Computed values

According to MS-B86bl, the SnAu2Sb(11-20) surface (No. 160) (d_slab = 8.3 Å) has a work function of 4.17 eV. According to HSE06, Ca substituting for Rb (10-fold site) in Rb5CoTeO2 (P4/mmm) (1 in 20) (remark: doubtful) has a calculated largest energy gap near the Fermi level of 1.429 eV and a M_tot per cell of 9 μ_B. At the HISS level, the Fe3La2(10-10) surface (No. 164) (d_slab = 3.5 Å) shows a calculated E_g of 0.00 eV. According to r2SCAN+SOC, the point defect Si_Ga (4-fold site) in Ga3AgAu4La2 (No. 21) (substituted fraction x = 1/9) (remark: doubtful: it includes the strain energy of another functional's geometry) has a substitutional energy of 0.11 eV. According to HSE06, the point defect v_Si× in Pd2LuSi2 (No. 139) (25 atoms per supercell, pure elements as reference) (remark: doubtful: it includes the strain energy of another functional's geometry) has an energy of formation of 2.12 eV. At the r2SCAN+D3(BJ)-ATM level, the (11-20) surface of Ga2BP3 (P3m1) (5.4 Å film) shows an ionisation energy of 5.35 eV. According to PBEsol, NaLiTa2S4 (P-3m1) has a calculated largest energy gap near the Fermi level of 0.586 eV and a calculated gap between the highest occupied and lowest unoccupied levels of 0.586 eV. At the PBEsol level, RhMn5 (No. 189) shows a second-order elastic constant C33 of 584.6 GPa, a second-order elastic constant C44 of 156.2 GPa, a Hill-averaged Poisson ratio of 0.291, an aggregate compressional wave velocity V_P of 7.288 km s⁻¹, a transverse sound velocity v_t of the polycrystalline aggregate of 3.959 km s⁻¹ and a θ_D^el of 593.7 K.